First-principles data

Task: estimate the HSE06 hybrid DFT result for Sr2Ag4Te3S (Amm2) (remark: doubtful: the cell and its end members may not have kept one structure).
Answer: energy of mixing from SrAg2Te2 and SrAg2S2 in the I4/mmm structure 23.45 meV/atom

Q: What does r2SCAN meta-GGA give for SrAg2TeS (Cmcm) (remark: doubtful: the cell and its end members may not have kept one structure)?
A: The energy of mixing from SrAg2Te2 and SrAg2S2 in the I4/mmm structure is 4.956 meV/atom.